formula & space group & method & remark & largest atom-resolved magnetic moment [μ_B] & μ$_{0M}$ [T] & energetic preference for ferromagnetism over the lowest-lying alternative ordering [meV per magnetic atom] \\
\hline
CuAl$_{15}$Sn$_8$O$_{32}$ & P1 & r2SCAN & the magnetic order is undecided & 0.70 & 0.03 & 0.0 \\